β-Si3N4(0001) surface with 6.0 NH2 groups and 6.0 NH groups per nm², etch step (*N)2(*NH)GeF + HF(g) → (*N)2GeF2···*NH2 (HF adding across the Ge-N back bond (to *NH); Ge in place of the reacting Si atom), simulation box with 1.50 nm² in-plane area
functional: r2SCAN+rVV10
remark: charges from the smooth valence density
combined Bader charge at the saddle point of the atoms originally in the gas phase: -0.23 e
sum of the Bader charges of the atoms from the gas phase (products adsorbed): -0.23 e